{"compound": "MgZnO2", "space_group": "Pmc21", "method": "r2SCAN", "distance from magnesium to the furthest atom in its first coordination sphere [Å]": 1.977}